Simulation summary

## CeIr2Ge2 [P4/nmm]
LDA results
remark: the magnetic order is undecided
magnetic moment per atom: 0.00 μ_B/atom

## Li5Mg2Rh2As3 [P3m1]
PBE results
magnetic moment per atom: 0.00 μ_B/atom

## Th2Pt5In4 [I4/mmm]
r2SCAN results
magnetic moment per atom: 0.00 μ_B/atom

## Ga2(SO4)F4 [I222]
r²SCAN0 results
magnetic moment per atom: 0.00 μ_B/atom